compound, case, theory, remark, result
gaseous Ni(C2H4)(CO)2, name: dicarbonyl(ethylene)nickel, binary-encounter-Bethe (BEB) theory on Hartree-Fock orbitals with an ωB97M-V threshold, not checked against measurements; its ionization threshold is unsure; Hartree-Fock's electronic state may differ from DFT's, Maxwellian-averaged ionization rate coefficient at an electron temperature of 2 eV 2.9e-16 m³/s; Maxwellian-averaged ionization rate coefficient at an electron temperature of 3 eV 2e-15 m³/s; Maxwellian-averaged ionization rate coefficient at an electron temperature of 5 eV 1.2e-14 m³/s; Maxwellian-averaged ionization rate coefficient at an electron temperature of 10 eV 7e-14 m³/s
bare TiN(100) versus amorphous Si3N4 with 4.3 NH2 and 4.3 NH per nm², "initial uptake of RuO4 after the inhibitor bis(dimethylamino)dimethylsilane (100 Pa; a full layer wherever it stays), precursor at 10 Pa", transition-state theory on r²SCAN+rVV10 (no better than guessing on published processes), "this method missed its lab check on sticking probabilities; first steps on ideal surfaces, not a film's selectivity; one patch of a glass that a learned potential made; the limits are for a further step that takes 1 s or no time; the slab has a lower form; this approach missed its lab check on selectivity; uptake on TiN(100) may be too high", lower bound of log10 of the TiN(100)-to-Si3N4 uptake-rate ratio at 150 °C 7.5; lower bound of log10 of the TiN(100)-to-Si3N4 uptake-rate ratio at 250 °C 6.9; lower bound of log10 of the TiN(100)-to-Si3N4 uptake-rate ratio at 350 °C 6.4; upper bound of the log10 uptake-rate ratio of TiN(100) to Si3N4 at 150 °C 10.4; upper bound of the log10 uptake-rate ratio of TiN(100) to Si3N4 at 250 °C 9.2; upper bound of the log10 uptake-rate ratio of TiN(100) to Si3N4 at 350 °C 8.4
SiH2(NEt2)2 adsorbed on a free sheet of graphene, "non-dissociative adsorption, θ = 0.77 nm⁻²", r²SCAN+rVV10, -, surface deformation energy 0.00 eV; energy cost of distorting the adsorbate from its free geometry to its adsorbed geometry 0.01 eV; interaction energy between the deformed adsorbate and the deformed surface -0.65 eV; change in nonlocal dispersion energy on adsorption -0.47 eV
SiCl3I adsorbed on Si-terminated PtSi(011) (axes b < a < c), -, rev-vdW-DF2, -, maximum Cl-Si bond length within the adsorbate 2.05 Å; silicon–iodine bond length in the adsorbate 2.44 Å